DFT results

Q: What does DD-r2SCANH with spin-orbit coupling give for defect chalcopyrite CdGa2Se4 (I-4)?
A: The computed band gap is 2.72 eV.
As measured, it has a band gap of 2.43 eV (single crystal, photoelectric measurements).

Task: estimate the r2SCAN+rVV10 result for CsMgPt5Bi2 (P4/mmm).
Answer: density 12.52 g/cm³, energy above competing phases -6 meV/atom, cohesive energy 4.73 eV/atom and states at Fermi level 0.49 per eV per atom

Task: estimate the DFT (r2SCAN) result for NiV3S6 (P-1, triclinic).
Answer: computed band gap 0.00 eV

Q: What does r2SCAN give for ZnTe with P impurities at 10^18 cm⁻³, grown at 900 °C under conditions corresponding to 0.4 on a scale from anion-poor (0) to anion-rich (1) (remark: an upper limit)?
A: The log10 of the compensating charge per cm³ is 12.

Q: What does r2SCAN+rVV10 give for Sr2InN (001) (Cmcm, orthorhombic)?
A: The surface energy is 0.69 J/m2.

Q: What does r2SCAN+rVV10 give for Li2ThTe3 (C2/m, monoclinic)?
A: The volume is 32.8 Å³/atom.

Q: What does HSE (25% exact exchange in Si, 33% in Ge) defect energies with mass action give for Ge–35% Si alloy with gallium doping of 10^20.37 cm⁻³, grown at 900 °C under a hydrogen partial pressure of 10^−1.5 bar and post-annealed at 650 °C?
A: The log10 of the holes per cm³ is 20.37.

Q: What does r2SCAN+rVV10 give for the (110) surface of Zr2RePd (Fm-3m)?
A: The surface energy is 2.20 J/m2.

Q: What does r2SCAN+rVV10 give for Sr3SbBO3 (P63/mmc)?
A: The net magnetic moment is 0.00 μB/atom.

Q: What does DFT-PBE give for MgZn2-type ScRe2 (0001)?
A: The work function is 3.00 eV.

Task: estimate the DFT-PBE result for TiTc (210) (Pm-3m, cubic).
Answer: surface energy 2.66 J/m2

Q: What does hybrid DFT (HSE06) give for TlBi2CuSe4 (R3m, rhombohedral)?
A: The computed band gap is 0.67 eV.